DFT results

tetragonal FeIrRhV in I-4m2; r2SCAN meta-GGA; unscreened Drude plasma frequency ħω_p: 4.77 eV; lowest unscreened intraband plasma energy over electric-field directions: 4.69 eV; solar absorptance of an opaque sample: 34 %; daylight transmittance of a 10 nm film: 9 %; hyperbolic bandwidth: 0.00 eV; mean imaginary dielectric constant ε₂ due to interband transitions at wavelengths of 800 to 2500 nm: 47
tetragonal Bi2OSc4 in I4/mmm; r2SCAN meta-GGA; unscreened Drude plasma frequency ħω_p: 2.42 eV; lowest unscreened intraband plasma energy over electric-field directions: 1.65 eV; lowest bulk plasmon energy: 15.35 eV; solar absorptance of an opaque sample: 56 %; daylight transmittance of a 10 nm film: 44 %; hyperbolic bandwidth: 0.00 eV
monoclinic AlMo6Ti2 in C2/m; r2SCAN meta-GGA; unscreened Drude plasma frequency ħω_p: 3.14 eV; lowest unscreened intraband plasma energy over electric-field directions: 2.97 eV; lowest bulk plasmon energy: 22.43 eV; solar absorptance of an opaque sample: 35 %; daylight transmittance of a 10 nm film: 14 %; hyperbolic bandwidth: 0.00 eV
rhombohedral Al4AuSi2Y in R-3m; r2SCAN meta-GGA; unscreened Drude plasma frequency ħω_p: 4.15 eV; lowest unscreened intraband plasma energy over electric-field directions: 2.13 eV; lowest bulk plasmon energy: 15.51 eV; solar absorptance of an opaque sample: 49 %; daylight transmittance of a 10 nm film: 19 %; hyperbolic bandwidth: 0.14 eV
tetragonal Co2InNp2 in P4/mbm; r2SCAN meta-GGA; unscreened Drude plasma frequency ħω_p: 2.87 eV; lowest unscreened intraband plasma energy over electric-field directions: 2.77 eV; lowest bulk plasmon energy: 13.76 eV; −Re(ε)/Im(ε) at a wavelength of 633 nm: 0.09; solar absorptance of an opaque sample: 40 %; daylight transmittance of a 10 nm film: 22 %
trigonal O2Pa2Se in P-3m1; r2SCAN meta-GGA; unscreened Drude plasma frequency ħω_p: 1.84 eV; lowest bulk plasmon energy: 10.66 eV; −Re(ε)/Im(ε) at a wavelength of 633 nm: 0.37; solar absorptance of an opaque sample: 52 %; daylight transmittance of a 10 nm film: 51 %; mean imaginary dielectric constant ε₂ due to interband transitions at wavelengths of 800 to 2500 nm: 26
monoclinic Al3Pt in P21/m; r2SCAN meta-GGA; unscreened Drude plasma frequency ħω_p: 5.39 eV; lowest unscreened intraband plasma energy over electric-field directions: 4.56 eV; lowest bulk plasmon energy: 18.19 eV; −Re(ε)/Im(ε) at a wavelength of 633 nm: 0.16; solar absorptance of an opaque sample: 38 %; daylight transmittance of a 10 nm film: 19 %
monoclinic PPd8Sn2 in C2/m; r2SCAN meta-GGA; unscreened Drude plasma frequency ħω_p: 4.41 eV; lowest unscreened intraband plasma energy over electric-field directions: 3.22 eV; −Re(ε)/Im(ε) at a wavelength of 633 nm: 0.26; solar absorptance of an opaque sample: 39 %; daylight transmittance of a 10 nm film: 27 %; hyperbolic bandwidth: 0.00 eV